{"compound": "CsTlCu₂BrCl₃", "space_group": "#1", "method": "GGA-PBEsol", "hole conductivity effective mass (directional harmonic mean) [m0]": 2.195, "isotropic shear modulus μ (Hill approximation) [GPa]": 3.61, "isotropic Young's modulus in the Voigt–Reuss–Hill (VRH) scheme [GPa]": 9.65, "maximum phonon frequency at Γ (simulation cell) [cm-1]": 393.5, "energy of mixing ΔE_mix (reference states: CsTlCu₂Cl₄ and CsTlCu₂Br₄, both in space group I222) [meV atom⁻¹]": -1.326, "VRH Poisson's ratio": 0.335}